Computed values

| Compound | Symmetry | System | Functional | Result | experiment |
|---|---|---|---|---|---|
| Ti3Cr2N5 | C2/m | - | GGA-PBEsol | lattice constant a 9.752 Å; lattice constant b 2.954 Å; lattice constant c 7.096 Å; density 5.904 g/cm³; mean distance to the nearest neighbour 2.015 Å; β of the conventional cell 119.1 ° | - |
| Li2NbO6Os | R-3 | substitutional Sb impurity at the Nb site, 1 out of 4 | GGA-PBEsol | lattice constant a 5.129 Å; lattice constant c 13.63 Å; mean distance from the doped site to its 6 nearest neighbours 2.009 Å; change in volume per atom -0.249 % | - |
| ordered Zr3Co2Ge0.5Si2.5 | Cm | substitutional vanadium impurity at the Zr site (site 5 of 6), with 8.33% vanadium | GGA-PBEsol | lattice constant a 9.922 Å; lattice constant b 3.822 Å; lattice constant c 12.72 Å; mean distance from the doped site to its 15 nearest neighbours 3.001 Å; change in volume per atom -1.541 % | - |
| BNS2Ti4 | P-3m1 | - | GGA-PBEsol | lattice constant a 3.194 Å; lattice constant c 11.12 Å | - |
| zirconium ruthenium phosphide | P31m | substitutional Cu impurity at the Ru site, 1 out of 9 | GGA-PBE | lattice constant a 6.456 Å; lattice constant c 3.811 Å; mean distance from the doped site to its 12 nearest neighbours 2.782 Å; change in volume per atom -0.153 % | - |
| Zr3TiSi4 | Pm | - | r²SCAN | lattice constant a 5.249 Å; lattice constant b 3.752 Å; lattice constant c 6.903 Å | - |
| smithsonite (ZnCO3) | R-3c | - | r²SCAN | lattice constant a 4.661 Å; lattice constant c 14.95 Å | a = 4.652, c = 15.025 Å (calcite type) |
| NbSSe | P63mc | - | PBE+D3(BJ) | lattice constant a 3.361 Å; lattice constant c 11.90 Å; density 5.819 g/cm³; mean distance to the nearest neighbour 2.506 Å; mean spacing of the layers 5.949 Å | - |
| CHfN2Zr2 | Immm | - | GGA-PBE | lattice constant a 3.262 Å; lattice constant b 4.611 Å; lattice constant c 9.811 Å; density 9.024 g/cm³; mean distance to the nearest neighbour 2.283 Å; shortest distance between two atoms 2.273 Å | - |
| ordered InP0.4As0.6 | Cm | substitutional Hg impurity at the In site (next to 3 As and 1 P), 1 out of 15 | GGA-PBE | lattice constant a 7.447 Å; lattice constant b 21.59 Å; lattice constant c 4.296 Å; mean distance from the doped site to its 4 nearest neighbours 2.638 Å; change in volume per atom -0.164 % | - |
| Ta3TiC4 | Pm-3m | B substituting for C (next to 6 Ta), 1 in 16 | r²SCAN | lattice constant a 4.441 Å; mean distance from the doped site to its 6 nearest neighbours 2.223 Å; change in volume per atom 0.570 % | - |
| tetragonal iron hemiboride | - | substitutional Mn impurity at the Fe site, 1 out of 16 | r²SCAN | lattice constant a 5.102 Å; lattice constant c 4.240 Å; mean distance from the doped site to its 15 nearest neighbours 2.512 Å; change in volume per atom 0.559 % | - |
| indium(III) arsenide | - | - | GGA-PBE | lattice constant a 6.174 Å | a = 6.06 Å (300 K) |
| α-gold monoselenide | C2/m | substitutional P impurity at the Se site (site 1 of 2), 1 out of 12 | r²SCAN+D3(BJ) | lattice constant a 11.95 Å; lattice constant b 3.749 Å; lattice constant c 8.441 Å; mean distance from the doped site to its 3 nearest neighbours 2.362 Å; change in volume per atom -1.476 % | - |
| Fe5O8Zn | F-43m | - | GGA-PBEsol | lattice constant a 8.334 Å | - |
| Cu3Ni3Sn2 | Pmm2 | substitutional Ag impurity at the Cu site (site 2 of 2), 1 out of 12 | GGA-PBEsol | lattice constant a 4.285 Å; lattice constant b 5.388 Å; lattice constant c 4.575 Å; mean distance from the doped site to its 12 nearest neighbours 2.717 Å; change in volume per atom 1.454 % | - |
| ordered Mg0.5Cd0.5S0.5Te0.5 | R3m | substitutional In impurity at the Cd site, 1 out of 7 | GGA-PBEsol | lattice constant a 4.342 Å; lattice constant c 21.09 Å; mean distance from the doped site to its 4 nearest neighbours 2.692 Å; change in volume per atom 1.243 % | - |
| Nb2AsP | Imm2 | - | DFT-LDA | lattice constant a 3.335 Å; lattice constant b 3.377 Å; lattice constant c 11.38 Å; density 7.560 g/cm³; mean distance to the nearest neighbour 2.526 Å; shortest distance between two atoms 2.501 Å | - |
| Rb4PCl | Pmn21 | - | GGA-PBEsol | lattice constant a 5.340 Å; lattice constant b 8.943 Å; lattice constant c 9.948 Å; density 2.854 g/cm³; mean distance to the nearest neighbour 3.325 Å; shortest distance between two atoms 3.279 Å | - |
| SSe3TaW | P3m1 | substitutional Bi impurity at the Se site (site 2 of 3), 1 out of 12 | PBE+D3(BJ) | lattice constant a 3.283 Å; lattice constant c 12.95 Å; mean distance from the doped site to its 3 nearest neighbours 3.027 Å; change in volume per atom 1.213 % | - |
| N3Nb2Ta | P-62m | - | GGA-PBEsol | lattice constant a 5.078 Å; lattice constant c 2.862 Å | - |
| gallium(III) arsenide | - | - | GGA-PBEsol | lattice constant a 5.689 Å | a = 5.65 Å (zincblende, 298 K) |
| VNbO4 | Imm2 | - | GGA-PBEsol | lattice constant a 3.946 Å; lattice constant b 6.144 Å; lattice constant c 8.677 Å | - |
| A-type lutetium(III) oxide | - | substitutional Pb impurity at the Lu site, doped at 1 in 12, biaxially strained by -1.5% in the (0001) plane | GGA-PBEsol | lattice constant a 3.510 Å; lattice constant c 5.889 Å; mean distance from the doped site to its 7 nearest neighbours 2.429 Å; change in volume per atom 1.297 % | - |